Calculated properties

orthorhombic RhYSi (Pnma) by r2SCAN => plasma frequency 3.00 eV, rms Fermi velocity 3.88 ×10⁵ m/s, resistivity times mean free path 22.1 ×10⁻¹⁶ Ω m², lowest plasma frequency 2.50 eV, highest plasma frequency 3.55 eV, resistivity times mean free path along best axis 15.5 ×10⁻¹⁶ Ω m²
orthorhombic Ni10LaSr (Pmmm) by r2SCAN => plasma frequency 3.74 eV, rms Fermi velocity 3.27 ×10⁵ m/s, resistivity times mean free path 13.6 ×10⁻¹⁶ Ω m², lowest plasma frequency 3.46 eV, highest plasma frequency 4.10 eV, resistivity times mean free path along best axis 11.1 ×10⁻¹⁶ Ω m²
tetragonal GaCu3Se4 (I-42m) by r2SCAN => plasma frequency 3.60 eV, rms Fermi velocity 3.81 ×10⁵ m/s, resistivity times mean free path 16.1 ×10⁻¹⁶ Ω m², lowest plasma frequency 3.58 eV, highest plasma frequency 3.61 eV, resistivity times mean free path along best axis 15.9 ×10⁻¹⁶ Ω m²
monoclinic NbYB3 (P2_1/m) by r2SCAN => plasma frequency 3.19 eV, rms Fermi velocity 4.52 ×10⁵ m/s, resistivity times mean free path 23.3 ×10⁻¹⁶ Ω m², lowest plasma frequency 2.11 eV, highest plasma frequency 3.98 eV, resistivity times mean free path along best axis 14.8 ×10⁻¹⁶ Ω m²
monoclinic Pt2Rh6Ta (C2/m) by r2SCAN => plasma frequency 4.19 eV, rms Fermi velocity 3.10 ×10⁵ m/s, resistivity times mean free path 9.68 ×10⁻¹⁶ Ω m², lowest plasma frequency 4.04 eV, highest plasma frequency 4.28 eV, resistivity times mean free path along best axis 9.11 ×10⁻¹⁶ Ω m²
tetragonal Ti2Y2Ge2N (I4/mmm) by r2SCAN => plasma frequency 2.75 eV, rms Fermi velocity 3.13 ×10⁵ m/s, resistivity times mean free path 21.5 ×10⁻¹⁶ Ω m², lowest plasma frequency 2.38 eV, highest plasma frequency 2.92 eV, resistivity times mean free path along best axis 18.6 ×10⁻¹⁶ Ω m²
Ta3SnB2 (P63/mmc) by r2SCAN => plasma frequency 4.36 eV, rms Fermi velocity 6.17 ×10⁵ m/s, resistivity times mean free path 18.5 ×10⁻¹⁶ Ω m², lowest plasma frequency 3.39 eV, highest plasma frequency 4.77 eV, resistivity times mean free path along best axis 15.6 ×10⁻¹⁶ Ω m²
orthorhombic Ir2Co (Cmcm) by r2SCAN => plasma frequency 3.87 eV, rms Fermi velocity 3.15 ×10⁵ m/s, resistivity times mean free path 11.3 ×10⁻¹⁶ Ω m², lowest plasma frequency 3.35 eV, highest plasma frequency 4.17 eV, resistivity times mean free path along best axis 9.91 ×10⁻¹⁶ Ω m²
hexagonal SnInBa (P6_3/mmc) by r2SCAN => plasma frequency 1.61 eV, rms Fermi velocity 4.00 ×10⁵ m/s, resistivity times mean free path 87.0 ×10⁻¹⁶ Ω m², lowest plasma frequency 1.59 eV, highest plasma frequency 1.64 eV, resistivity times mean free path along best axis 74.0 ×10⁻¹⁶ Ω m²
monoclinic Au2PdIrBa8 (P2/m) by r2SCAN => plasma frequency 1.81 eV, rms Fermi velocity 3.49 ×10⁵ m/s, resistivity times mean free path 55.3 ×10⁻¹⁶ Ω m², lowest plasma frequency 1.63 eV, highest plasma frequency 1.93 eV, resistivity times mean free path along best axis 52.1 ×10⁻¹⁶ Ω m²
trigonal U2PH2S (P-3m1) by r2SCAN => plasma frequency 0.84 eV, rms Fermi velocity 1.27 ×10⁵ m/s, resistivity times mean free path 100 ×10⁻¹⁶ Ω m², lowest plasma frequency 0.33 eV, highest plasma frequency 1.00 eV, resistivity times mean free path along best axis 69.7 ×10⁻¹⁶ Ω m²
MoCr2Ni9 (P4/mmm) by r2SCAN => plasma frequency 2.97 eV, rms Fermi velocity 2.05 ×10⁵ m/s, resistivity times mean free path 13.6 ×10⁻¹⁶ Ω m², lowest plasma frequency 2.14 eV, highest plasma frequency 3.31 eV, resistivity times mean free path along best axis 11.4 ×10⁻¹⁶ Ω m²
La2RuCuN (P4/mmm) by r2SCAN => plasma frequency 4.09 eV, rms Fermi velocity 6.03 ×10⁵ m/s, resistivity times mean free path 18.5 ×10⁻¹⁶ Ω m², lowest plasma frequency 3.99 eV, highest plasma frequency 4.28 eV, resistivity times mean free path along best axis 18.4 ×10⁻¹⁶ Ω m²
orthorhombic Au3CuBa2 (Fmmm) by r2SCAN => plasma frequency 3.75 eV, rms Fermi velocity 6.99 ×10⁵ m/s, resistivity times mean free path 25.6 ×10⁻¹⁶ Ω m², lowest plasma frequency 3.09 eV, highest plasma frequency 4.14 eV, resistivity times mean free path along best axis 21.5 ×10⁻¹⁶ Ω m²
Sc5RuIr4 (P4/mmm) by r2SCAN => plasma frequency 4.38 eV, rms Fermi velocity 7.73 ×10⁵ m/s, resistivity times mean free path 20.7 ×10⁻¹⁶ Ω m², lowest plasma frequency 4.00 eV, highest plasma frequency 4.55 eV, resistivity times mean free path along best axis 18.8 ×10⁻¹⁶ Ω m²
tetragonal ZnRu2Zr (P4/mmm) by r2SCAN => plasma frequency 5.20 eV, rms Fermi velocity 4.29 ×10⁵ m/s, resistivity times mean free path 8.72 ×10⁻¹⁶ Ω m², lowest plasma frequency 5.10 eV, highest plasma frequency 5.41 eV, resistivity times mean free path along best axis 8.54 ×10⁻¹⁶ Ω m²
Hf2V4Si3C3 (C2/c) by r2SCAN => plasma frequency 2.08 eV, rms Fermi velocity 1.94 ×10⁵ m/s, resistivity times mean free path 25.2 ×10⁻¹⁶ Ω m², lowest plasma frequency 1.59 eV, highest plasma frequency 2.39 eV, resistivity times mean free path along best axis 20.3 ×10⁻¹⁶ Ω m²
orthorhombic PtRhSr6 (Amm2) by r²SCAN+rVV10 => plasma frequency 2.40 eV, rms Fermi velocity 3.62 ×10⁵ m/s, resistivity times mean free path 32.5 ×10⁻¹⁶ Ω m², lowest plasma frequency 1.93 eV, highest plasma frequency 2.61 eV, resistivity times mean free path along best axis 27.5 ×10⁻¹⁶ Ω m²
Ti8FeCo2 (C2/m) by r2SCAN => plasma frequency 2.35 eV, rms Fermi velocity 2.33 ×10⁵ m/s, resistivity times mean free path 22.3 ×10⁻¹⁶ Ω m², lowest plasma frequency 1.89 eV, highest plasma frequency 3.02 eV, resistivity times mean free path along best axis 13.5 ×10⁻¹⁶ Ω m²
Pd3ScO6 (Cmmm) by r2SCAN => plasma frequency 1.86 eV, rms Fermi velocity 2.33 ×10⁵ m/s, resistivity times mean free path 40.9 ×10⁻¹⁶ Ω m², lowest plasma frequency 0.98 eV, highest plasma frequency 2.69 eV, resistivity times mean free path along best axis 23.1 ×10⁻¹⁶ Ω m²
monoclinic Al3Ta4Hf2C3 (C2/c) by r2SCAN => plasma frequency 3.25 eV, rms Fermi velocity 4.52 ×10⁵ m/s, resistivity times mean free path 22.4 ×10⁻¹⁶ Ω m², lowest plasma frequency 2.21 eV, highest plasma frequency 3.76 eV, resistivity times mean free path along best axis 17.8 ×10⁻¹⁶ Ω m²
orthorhombic ZnCuSc (Amm2) by r2SCAN => plasma frequency 3.49 eV, rms Fermi velocity 3.46 ×10⁵ m/s, resistivity times mean free path 15.0 ×10⁻¹⁶ Ω m², lowest plasma frequency 2.42 eV, highest plasma frequency 3.97 eV, resistivity times mean free path along best axis 12.1 ×10⁻¹⁶ Ω m²
Ti6C2N (P42/mnm) by r2SCAN => plasma frequency 3.65 eV, rms Fermi velocity 3.40 ×10⁵ m/s, resistivity times mean free path 13.2 ×10⁻¹⁶ Ω m², lowest plasma frequency 3.48 eV, highest plasma frequency 3.96 eV, resistivity times mean free path along best axis 11.2 ×10⁻¹⁶ Ω m²
tetragonal SnPdRhSrSb (P4/nmm) by r2SCAN => plasma frequency 4.95 eV, rms Fermi velocity 5.92 ×10⁵ m/s, resistivity times mean free path 12.6 ×10⁻¹⁶ Ω m², lowest plasma frequency 4.92 eV, highest plasma frequency 5.02 eV, resistivity times mean free path along best axis 12.6 ×10⁻¹⁶ Ω m²
cubic InMn4Nb (F-43m) by r2SCAN => plasma frequency 2.27 eV, rms Fermi velocity 1.79 ×10⁵ m/s, resistivity times mean free path 18.8 ×10⁻¹⁶ Ω m²
tetragonal IrCaPN (P4/nmm) by r2SCAN => plasma frequency 3.17 eV, rms Fermi velocity 6.14 ×10⁵ m/s, resistivity times mean free path 30.6 ×10⁻¹⁶ Ω m², lowest plasma frequency 2.31 eV, highest plasma frequency 3.53 eV, resistivity times mean free path along best axis 24.5 ×10⁻¹⁶ Ω m²
MgCoRhAl (F-43m) by r2SCAN => plasma frequency 4.67 eV, rms Fermi velocity 6.47 ×10⁵ m/s, resistivity times mean free path 14.8 ×10⁻¹⁶ Ω m²
Nb3Rh2In3 (P-62m) by r2SCAN => plasma frequency 3.11 eV, rms Fermi velocity 4.08 ×10⁵ m/s, resistivity times mean free path 22.0 ×10⁻¹⁶ Ω m², lowest plasma frequency 2.76 eV, highest plasma frequency 3.72 eV, resistivity times mean free path along best axis 14.5 ×10⁻¹⁶ Ω m²
orthorhombic Cu5Pd6Zr (Cmmm) by r2SCAN => plasma frequency 4.47 eV, rms Fermi velocity 5.62 ×10⁵ m/s, resistivity times mean free path 15.0 ×10⁻¹⁶ Ω m², lowest plasma frequency 3.95 eV, highest plasma frequency 4.72 eV, resistivity times mean free path along best axis 13.4 ×10⁻¹⁶ Ω m²
tetragonal InZrMg2 (P4/mmm) by r2SCAN => plasma frequency 4.09 eV, rms Fermi velocity 5.38 ×10⁵ m/s, resistivity times mean free path 17.8 ×10⁻¹⁶ Ω m², lowest plasma frequency 4.06 eV, highest plasma frequency 4.10 eV, resistivity times mean free path along best axis 16.6 ×10⁻¹⁶ Ω m²
tetragonal Pd12RhMn3 (P4/mmm) by r2SCAN => plasma frequency 5.25 eV, rms Fermi velocity 4.43 ×10⁵ m/s, resistivity times mean free path 10.5 ×10⁻¹⁶ Ω m², lowest plasma frequency 4.78 eV, highest plasma frequency 5.47 eV, resistivity times mean free path along best axis 9.16 ×10⁻¹⁶ Ω m²
Y2Sn (P-62m) by r2SCAN => plasma frequency 1.82 eV, rms Fermi velocity 3.23 ×10⁵ m/s, resistivity times mean free path 51.9 ×10⁻¹⁶ Ω m², lowest plasma frequency 1.21 eV, highest plasma frequency 2.65 eV, resistivity times mean free path along best axis 24.8 ×10⁻¹⁶ Ω m²